With the Bethe-Salpeter equation (on r2SCAN's bands), we obtain for antifluorite ORb2 a BSE binding energy of the lowest singlet exciton of 0.620 eV and an energy of the first non-dark singlet exciton relative to the lowest singlet of 0.000 meV. With the Bethe-Salpeter equation (on r2SCAN's bands), we obtain for Cs2F6KY [Fm-3m] a BSE binding energy of the lowest singlet exciton of 1.659 eV, an energy of the first bright exciton relative to the lowest singlet exciton of 81 meV, a total oscillator strength of the lowest bright exciton of 0.65 per nm³ and an energy of the lowest singlet exciton relative to the lowest triplet of 280.1 meV. With the Bethe-Salpeter equation (on r2SCAN's bands), we obtain for S3SiSr [Cmce] (gap: G0W0) a BSE binding energy of the lowest singlet exciton of 0.679 eV, an energy of the first bright exciton relative to the lowest singlet exciton of 529 meV, an energy of the first non-dark singlet exciton relative to the lowest singlet of 30 meV and an energy of the lowest singlet exciton relative to the lowest triplet of 148.0 meV. Calculations on double perovskite AlH6K2Na with the Bethe-Salpeter equation (on r2SCAN's bands) yield a BSE binding energy of the lowest singlet exciton of 0.628 eV and an energy of the first non-dark singlet exciton relative to the lowest singlet of 488 meV. With the Bethe-Salpeter equation (on r2SCAN's bands), we obtain for Br3GeLi [R3c] (gap: HSE06) a BSE binding energy of the lowest singlet exciton of 0.645 eV, an energy of the first bright exciton relative to the lowest singlet exciton of 0.000 meV, a total oscillator strength of the lowest bright exciton of 2.59 per nm³, an oscillator strength f of the lowest-energy bright exciton, maximized over light polarization of 3.9 per nm³ and an energy of the lowest singlet exciton relative to the lowest triplet of 657.0 meV. Calculations on CaCl4Rb2 [I4/mmm] with the Bethe-Salpeter equation (on r2SCAN's bands) yield a BSE binding energy of the lowest singlet exciton of 1.234 eV, an energy of the first bright exciton relative to the lowest singlet exciton of 0.000 meV, an energy of the first non-dark singlet exciton relative to the lowest singlet of 0.000 meV, a total oscillator strength of the lowest bright exciton of 4.49 per nm³, an oscillator strength f of the lowest-energy bright exciton, maximized over light polarization of 6.7 per nm³ and an energy of the lowest singlet exciton relative to the lowest triplet of 185.6 meV. With the Bethe-Salpeter equation (on r2SCAN's bands), we obtain for Ge2O6Po [P-31m] a BSE binding energy of the lowest singlet exciton of 0.253 eV, an energy of the first bright exciton relative to the lowest singlet exciton of 0.000 meV, a total oscillator strength of the lowest bright exciton of 3.77 per nm³ and an oscillator strength f of the lowest-energy bright exciton, maximized over light polarization of 5.6 per nm³. With the Bethe-Salpeter equation (on r2SCAN's bands), we obtain for C4H2N2S2 [P-1] a BSE binding energy of the lowest singlet exciton of 1.406 eV and a singlet-triplet splitting of the lowest excitons of 1404.6 meV.